CoGe7 (R-3m) / DFT-r2SCAN / heat of formation: 0.06 eV per atom
monoclinic CaPdO2 (C2/m) / DFT-r2SCAN / heat of formation: -1.86 eV per atom
orthorhombic TaPt2B (Cmcm), nonmagnetic calculation / DFT-r2SCAN / heat of formation: -0.58 eV per atom
triclinic Sn2Si (P-1) / DFT-r2SCAN / heat of formation: 0.07 eV per atom
orthorhombic Ta4MnFe2Co3Si2 (Amm2) / DFT-r2SCAN / heat of formation: -0.39 eV per atom
trigonal Sr2PtI2 (P-3m1) / r2SCAN+rVV10 / heat of formation: -1.36 eV per atom
monoclinic ScIrSbTe5 (P21/m) / r2SCAN+rVV10 / heat of formation: -0.58 eV per atom
triclinic AuSn2SiAs3 (P1) / r2SCAN+rVV10 / heat of formation: -0.07 eV per atom
hexagonal Sr3TaO5 (P63/m) / DFT-r2SCAN / heat of formation: -3.06 eV per atom
orthorhombic Cs2SiAs2 (Ibam) / DFT-r2SCAN / heat of formation: -0.61 eV per atom
rhombohedral Ti4VMoC3N3 (R3m) / DFT-r2SCAN / heat of formation: -1.27 eV per atom
monoclinic Sr3Ti2TcO9 (C2/m) / r2SCAN+U / heat of formation: -3.15 eV per atom
trigonal MoAgAsS (P3m1) / r2SCAN+rVV10 / heat of formation: -0.40 eV per atom
BaTa5Ni3 (C2/m) / DFT-r2SCAN / heat of formation: -0.21 eV per atom
monoclinic LiSm2YTe5 (C2/m) / DFT-r2SCAN / heat of formation: -1.63 eV per atom
tetragonal Zn4PF5 (P-4m2) / r2SCAN+rVV10 / heat of formation: -1.98 eV per atom
monoclinic BiMo2O7(O3) (P21/m) / r2SCAN+rVV10 / heat of formation: -1.48 eV per atom
orthorhombic Ca4Ga5Sb10 (Pmc21), nonmagnetic calculation / DFT-r2SCAN / heat of formation: -0.51 eV per atom
AuRuF7 (P21/c) / r2SCAN+rVV10 / heat of formation: -1.63 eV per atom
orthorhombic Hf2Ag3B3 (Amm2) / DFT-r2SCAN / heat of formation: -0.60 eV per atom
TiMoFe4 (F-43m) / DFT-r2SCAN / heat of formation: 0.01 eV per atom
cubic FeCoSb (F-43m) / DFT-r2SCAN / heat of formation: -0.03 eV per atom
cubic ZrNb3Mn4Sb4 (P-43m) / DFT-PBEsol / heat of formation: -0.14 eV per atom
triclinic Cu5InTe4 (P1) / r2SCAN+rVV10 / heat of formation: -0.14 eV per atom